Simulation summary

| Formula | System | Theory | Remark | Result |
|---|---|---|---|---|
| gaseous Rh(C5Me5)(CO) | name: carbonyl(pentamethylcyclopentadienyl)rhodium | binary-encounter-Bethe (BEB) theory on G0W0 levels//ωB97X-D3(BJ) | not checked against measurements; a ground state's spin is unsure | peak total electron-impact ionisation cross-section 37.9 Å²; peak position of the electron-impact ionization cross section 73 eV |
| amorphous In-Zn-O with In:Zn = 1:2 | O atom (neighbours Zn at 1.97 Å (which has 4 O), Zn at 2.03 Å (4 O), In at 2.11 Å (5 O), In at 2.31 Å (6 O); 2.23 Å from the defect) at an O vacancy (charge +2; the missing O was bonded to 2 In and 2 Zn; nearest metals Zn at 1.7 Å, In at 2.2 Å, In at 2.3 Å, Zn at 2.9 Å and Zn at 3.2 Å), 1 eV broadening, energy scale calibrated to ZnO's measured peak | r2SCAN with half a core hole | such values missed their lab check; a learned potential made the glass | photon energy at which the O K-edge absorption cross section first reaches 0.25 Mb 531.53 eV; O K-edge absorption centroid position in the 528–548 eV window 538.37 eV; energy of the 1st of 2 peaks in the oxygen K-edge X-ray absorption spectrum 534.3 eV; hν at the 2nd of 2 O K-edge absorption maxima 537.6 eV |
| a single Ti adatom on monolayer MoSe2 | - | DFT-PBEsol | the same calculation in r2SCAN+rVV10 missed its lab check on metal adatoms; a closer site of lower spin may have been missed | Eb of the adatom relative to the free atom (negative = bound) -2.500 eV |
| amorphous Ga-Zn oxide (Ga:Zn = 2:1) | O atom (bonded to 2 Ga and 2 Zn at 1.89 to 2.05 Å), defect-free, quenched sample 8 | HSE06 on r2SCAN geometries | such values missed their lab check; a learned potential made the glass | ¹⁷O quadrupolar coupling constant C_Q -2.94 MHz |